| Compound | Space group | Case | Functional | Result |
|---|---|---|---|---|
| V6WFe | Amm2 | +1% biaxial strain in the (001) plane | SevenNet-l3i5 (machine-learned potential) | E_strained − E_unstrained 1.781 meV per atom; average in-plane stress (tensile positive) 2.123 GPa |
| Pb7STe6 | R-3m | at 8 GPa | hybrid DFT (HSE06) | calculated band gap 0.68 eV |